First-principles data

Compound & Case & Functional & Mean phosphorus–silicon neighbour distance (3 neighbours), defect's P nearest to Si, 64-site cell, single-k-point sampling [angstrom] & Mean phosphorus–germanium neighbour distance (3 neighbours), defect's P nearest to Ge, 64-site cell, single-k-point sampling [angstrom] \\
\hline
zinc-blende SiGe & phosphorus substituting for germanium complexed with phosphorus substituting for silicon, an ordered alloy, charge +1, C3v symmetry & RPBE at r2SCAN's lattice & 2.315 & 2.400 \\